Calculated properties

Within LAK on r²SCAN geometries, Sn-doped Si3Ge (P-4m2, 0.521% of Si sites substituted, 1.9×10²⁰ cm⁻³) (ordered-alloy crystal, periodically repeated neutral dopant, C2v site next to 2 Si and 2 Ge, fixed undoped r2SCAN cell, no spin–orbit coupling) (remark: not checked against measurements; another form is close in energy, and other methods may prefer it) is found to have an energy of the electron valley a fraction 0.33 from Γ toward Z, referenced to the CBM, undoped host of 0.156 eV and a Δ energy of the conduction valley 0.33 of the way from Γ to Z above the CBM, doped vs. undoped of 0.001 eV.

N-doped Si3Ge (P-4m2, 0.521% of Si sites substituted, 1.9×10²⁰ cm⁻³) (ordered alloy, periodic neutral doping, site next to 4 Si atoms, host r2SCAN lattice, single mirror plane at the site, without spin-orbit coupling) was studied in r2SCAN (remark: not checked against measurements), where its energy of the electron valley a fraction 0.33 from Γ toward Z, referenced to the CBM, undoped host equals 0.189 eV.

Mn-doped Si3Ge (P-4m2, 2.08% of Si sites substituted, 7.5×10²⁰ cm⁻³) (ordered-alloy crystal, periodically repeated neutral dopant, C2v site next to 2 Si and 2 Ge, fixed undoped r2SCAN cell, no spin–orbit coupling) was studied in LAK on r²SCAN geometries (remark: not checked against measurements; another form is close in energy, and other methods may prefer it; its carriers are neither clearly free nor bound), where its energy of the electron valley a fraction 0.33 from Γ toward Z, referenced to the CBM, undoped host equals 0.156 eV and its Δ energy of the conduction valley 0.33 of the way from Γ to Z above the CBM, doped vs. undoped equals -0.003 eV.

Within LAK on r²SCAN geometries, Bi-doped Si3Ge (P-4m2, 1.56% of Ge sites substituted, 1.9×10²⁰ cm⁻³) (ordered alloy supercell, periodic charge-neutral doping, pristine r2SCAN lattice constants, SOC not included) (remark: not checked against measurements) is found to have an energy of the electron valley a fraction 0.33 from Γ toward Z, referenced to the CBM, undoped host of 0.156 eV and a Δ energy of the conduction valley 0.33 of the way from Γ to Z above the CBM, doped vs. undoped of 0.034 eV.